Q: What does PBEsol give for the band of the Hf-C stretch of CH3 bonded to Hf (mixed with the torsion of OH bonded to Si; one mode per cell) at the reacting site after the step O-H* + Hf(MeCp)2Me(OMe) → O-Hf(MeCp)2Me* + MeOH on (101)-oriented alpha-cristobalite SiO$_{2}$ with 4.9 Q3 Si-OH surface sites per nm² (supercell cross-section 1.6 nm²) (remark: the product may have lower forms)?
A: The mean length of the stretching bonds is 2.266 Å.